Calculated properties

compound; space group; theory; result; experiment
K5Co3O8; P1; r²SCAN+U; density 3.20 g/cm3; -
niobium cobalt antimonide (Nb4Co5Sb5); I-4; DFT (PBE); "density 8.16 g/cm3; energy relative to the most stable decomposition products -150 meV/atom; cohesive energy per atom 5.13 eV/atom"; -
barium phosphide (BaP4); P42/nmc; r²SCAN+rVV10; "density 2.88 g/cm3; energy relative to the most stable decomposition products 119 meV/atom; cohesive energy per atom 3.86 eV/atom"; -
calcium manganese nitride (Ca2MnN3); Immm; r²SCAN+rVV10; "density 3.73 g/cm3; energy relative to the most stable decomposition products 349 meV/atom; cohesive energy per atom 4.41 eV/atom; density of states at the Fermi level 0.41 per eV per atom"; -
Mn2PN3; Cmc21; r²SCAN+rVV10; "density 4.65 g/cm3; energy relative to the most stable decomposition products -139 meV/atom; cohesive energy per atom 4.87 eV/atom"; -
sodium palladium selenide (NaPdSe); Pbam; DFT (r2SCAN); "density 5.42 g/cm3; energy relative to the most stable decomposition products 134 meV/atom; cohesive energy per atom 3.23 eV/atom; density of states at the Fermi level 0.38 per eV per atom"; -
barium molybdenum oxide (BaMoO3); P4/mmm; r²SCAN+U; "density 6.89 g/cm3; energy relative to the most stable decomposition products 20 meV/atom; density of states at the Fermi level 0.14 per eV per atom"; BaMoO3 (cubic perovskite, Pm-3m): density = 7.08 g/cm³ (theoretical density)
Li-Np-Bi compound LiNpBi; P4/nmm; DFT (r2SCAN); "density 9.54 g/cm3; energy relative to the most stable decomposition products -2 meV/atom; cohesive energy per atom 3.38 eV/atom; density of states at the Fermi level 0.37 per eV per atom"; -
lutetium scandium hafnium oxide (Lu2Sc2Hf3O12); P1; DFT (PBE); "density 8.32 g/cm3; energy relative to the most stable decomposition products 15 meV/atom; cohesive energy per atom 7.35 eV/atom"; -
Al3NaGe2O9; P-3; DFT (r2SCAN); "density 4.57 g/cm3; energy relative to the most stable decomposition products 64 meV/atom; cohesive energy per atom 5.55 eV/atom"; -
Rb-Au-Ga compound Rb2Au2Ga; Cmcm; DFT (r2SCAN); "density 6.33 g/cm3; cohesive energy per atom 2.44 eV/atom; density of states at the Fermi level 0.56 per eV per atom"; -
β-silver metavanadate; C2/m; DFT (r2SCAN); "density 5.14 g/cm3; energy relative to the most stable decomposition products 30 meV/atom; cohesive energy per atom 5.04 eV/atom"; AgVO3 (orthorhombic): density = 5200 kg/m³
strontium vanadium fluoride (SrV2F6); Fddd; DFT (r2SCAN); "density 3.80 g/cm3; energy relative to the most stable decomposition products 33 meV/atom; cohesive energy per atom 5.23 eV/atom"; -
potassium niobium oxide (KNbO2); P63/mmc; r²SCAN+rVV10; "density 5.45 g/cm3; energy relative to the most stable decomposition products -7 meV/atom; cohesive energy per atom 5.74 eV/atom"; -
BaMg2Pb2; P4/nmm; DFT (r2SCAN); "density 6.52 g/cm3; energy relative to the most stable decomposition products -37 meV/atom; cohesive energy per atom 2.73 eV/atom; density of states at the Fermi level 0.24 per eV per atom"; density = 6.5 g/cm³ (CaBe2Ge2 type, measured density)
rubidium lithium zinc bromide (RbLiZnBr4); I-4; DFT (r2SCAN); "density 3.41 g/cm3; cohesive energy per atom 2.84 eV/atom"; -
Na-Ca-In compound NaCa2In; Fm-3m; DFT (r2SCAN); "density 2.95 g/cm3; energy relative to the most stable decomposition products 12 meV/atom; cohesive energy per atom 2.25 eV/atom; density of states at the Fermi level 0.43 per eV per atom"; -
lead copper oxide (Pb4CuO5); P4; r²SCAN+rVV10; "density 7.76 g/cm3; energy relative to the most stable decomposition products 91 meV/atom; cohesive energy per atom 4.16 eV/atom"; -
WCrO4F2; P1; r²SCAN+U; "density 5.69 g/cm3; density of states at the Fermi level 0.109 per eV per atom"; -
L12 TiCo3; Pm-3m; DFT (PBE); "density 7.96 g/cm3; energy relative to the most stable decomposition products -23 meV/atom; cohesive energy per atom 5.35 eV/atom; density of states at the Fermi level 1.09 per eV per atom"; -
NaNbN2; P63/mmc; DFT (r2SCAN); "density 4.99 g/cm3; energy relative to the most stable decomposition products 10 meV/atom; cohesive energy per atom 5.25 eV/atom"; -
iron titanium sulfide (Fe2TiS4); C2/m; DFT (r2SCAN); "density 4.06 g/cm3; energy relative to the most stable decomposition products 54 meV/atom; cohesive energy per atom 4.59 eV/atom"; -
NbICl3; Imm2; r²SCAN+rVV10; "density 3.82 g/cm3; energy relative to the most stable decomposition products 63 meV/atom; cohesive energy per atom 3.74 eV/atom"; -
lutetium rhodium oxide (Lu3RhO6); R-3; r²SCAN+rVV10; "density 9.32 g/cm3; energy relative to the most stable decomposition products 26 meV/atom; cohesive energy per atom 6.84 eV/atom"; -
Ni-Pd-Au compound NiPd2Au; P4/mmm; DFT (r2SCAN); "density 13.24 g/cm3; energy relative to the most stable decomposition products 76 meV/atom; cohesive energy per atom 4.06 eV/atom; density of states at the Fermi level 0.75 per eV per atom"; -
Sr2ZnWO6; C2/m; DFT (r2SCAN); "density 6.92 g/cm3; energy relative to the most stable decomposition products -12 meV/atom; cohesive energy per atom 5.72 eV/atom"; -
lanthanum cobalt rhenium oxide (La2CoReO6); Fm-3m; DFT (r2SCAN); "density 8.29 g/cm3; energy relative to the most stable decomposition products 212 meV/atom; cohesive energy per atom 6.20 eV/atom"; -
NaIn2; Imma; DFT (r2SCAN); "density 5.13 g/cm3; cohesive energy per atom 2.20 eV/atom; density of states at the Fermi level 0.32 per eV per atom"; -
Cs3ScO3; C2/m; DFT (r2SCAN); "density 4.67 g/cm3; energy relative to the most stable decomposition products 8 meV/atom; cohesive energy per atom 4.27 eV/atom"; -
scandium titanium platinum carbide (Sc3Ti2Pt3C); P63/mcm; DFT (r2SCAN); "density 9.38 g/cm3; energy relative to the most stable decomposition products 158 meV/atom; cohesive energy per atom 6.11 eV/atom; density of states at the Fermi level 0.74 per eV per atom"; -
ZrOs3B2; P6/mmm; DFT (PBE); "density 14.53 g/cm3; energy relative to the most stable decomposition products 178 meV/atom; cohesive energy per atom 7.65 eV/atom; density of states at the Fermi level 0.72 per eV per atom"; -
lithium nickel iron oxide (LiNi2FeO4); P2/m; r²SCAN+U; "density 5.65 g/cm3; energy relative to the most stable decomposition products 30 meV/atom"; -